DFT results

We ran PBEsol+DMFT on neutral Mg on the Ga site (Mg_{Ga}) in Mg₂FeGa₃ in No. 194 (36-atom host supercell) and found that its highest long-lived on-site d-electron moment in the paramagnetic (PM) phase is 0.960 Bohr magnetons and its max. instantaneous d moment is 1.941 Bohr magnetons.
We ran HSE06 on a (10-10) slab of Fe₃Co₂Pt in No. 164 (slab thickness = 14.0 Å) (remark: doubtful: it includes the strain energy of another functional's geometry) and found that its surface formation energy is 2.50 J/m2.
When a Te substitutional on Sb (Te_{Sb}) in KBaSb in No. 216 (sublattice concentration 1/8) is calculated with LDA (remark: doubtful: it includes the strain energy of another functional's geometry), the substitution energy E_sub is -0.72 eV.
When a (0 1 0) slab of MnBiO₄ in No. 65 (slab thickness = 10.1 Å) is calculated with HSE06, the net magnetic moment μ is 0.44 μB per atom.